GeOCl2 (Pnna); r²SCAN+SOC; r2SCAN gap with the coupling: 4.64 eV
ZrNbCo (Fmmm); r²SCAN; states at the Fermi level per eV per atom of its element (Zr 4d): 0.85; states at the Fermi level per eV per atom of its element (Nb 4d): 0.87; states at the Fermi level per eV per atom of its element (Co 3d): 0.69
CsCrP2Se4S3 (C2); r²SCAN+rVV10; band centre from the valence band top (filled shells, Se 4p): -2.16 eV; electrons per atom (filled shells, S 3p): 4.5; band centre from the valence band top (filled shells, S 3p): -2.95 eV
Mg8Zn2Ga (C2/m); r²SCAN; states at the Fermi level per eV per atom of its element (Zn 3d): 0.004; states at the Fermi level per eV per atom of its element (Ga 4s): 0.053; states at the Fermi level per eV per atom of its element (Ga 4p): 0.52
RbAuBr2Cl2 (C2/c); HSE06; theoretical least direct gap: 2.49 eV; theoretical band gap with spin-orbit coupling: 2.40 eV; theoretical least direct gap with spin-orbit coupling: 2.48 eV
Y2NiB4O10 (P21/c); r²SCAN+U; electrons per atom (filled shells, Y 4d): 1.1; band centre from the valence band top (filled shells, Y 4d): -3.38 eV; electrons per atom (filled shells, Ni 3d): 8.2; band centre from the valence band top (filled shells, Ni 3d): -2.61 eV; electrons per atom (filled shells, B 2p): 1.0; band centre from the valence band top (filled shells, B 2p): -5.81 eV
BaGaAs (C2/m); r²SCAN+rVV10; states at the Fermi level per eV per atom of its element (Ba 5d): 0.20; states at the Fermi level per eV per atom of its element (Ga 4s): 0.014; states at the Fermi level per eV per atom of its element (Ga 4p): 0.16; states at the Fermi level per eV per atom of its element (As 4s): 0.012; states at the Fermi level per eV per atom of its element (As 4p): 0.070
Ir2NbGa (I4/mmm); r²SCAN; formation energy: -0.62 eV per atom
GaAsO3 (Pcca); r²SCAN shifted to the HSE06 gap; onset of direct absorption at 1 per μm: 4.02 eV; theoretical onset above band gap: 0.77 eV; onset of direct absorption at 10 per μm: 5.12 eV; direct absorption at 589 nm: 0.00 per μm; efficiency of an ideal solar cell 0.5 μm thick by direct absorption: 0.1 %
AgAuI2Cl2 (C2/c); r²SCAN+rVV10; hole mass (at 13° from c): 1.3 m_e; hole mass (at 13° from the normal to the bc plane): 2.2 m_e; hole mass (along b): 7.8 m_e
Pd8AgZn2 (C2/m); r²SCAN; reflectance (450 nm): 56 %; reflectance (550 nm): 62 %; reflectance (633 nm): 65 %; reflectance (650 nm): 65 %
Li2CePN (I4/mcm); r²SCAN; mean Bader basin volume (Li): 3.5 Å³; mean Bader basin volume (Ce): 18.6 Å³; mean Bader basin volume (P): 33.5 Å³; mean Bader basin volume (N): 18.8 Å³